Calculated properties

According to DFT-HSE06, the O-Ga pair (ON–GaAl) in wurtzite AlN (charge 0, spin 1/2, about Cs symmetry, nucleus: N with 3 Al at 1.87 to 1.89 Å and 1 Ga at 1.96 Å, 1.96 Å from the atom with the most spin, mean of 2 alike) (remark: this charge is never the stable one) has a principal component of A(¹⁴N) with the smallest absolute value of 21.5 MHz, an intermediate-magnitude principal value of the ¹⁴N hyperfine tensor of 21.6 MHz, a largest-magnitude principal component of the nitrogen-14 hyperfine interaction of 28.8 MHz and a core-polarization correction to the ¹⁴N Fermi-contact hyperfine coupling of -1.85 MHz.